{"compound": "orthorhombic dimolybdenum carbide", "method": "DFT (PBE)", "average volume per atom [A^3/atom]": 13}
{"compound": "Bi2Ge2S2Te3", "space_group": "Cm, No. 8", "method": "DFT-LDA", "average volume per atom [A^3/atom]": 28}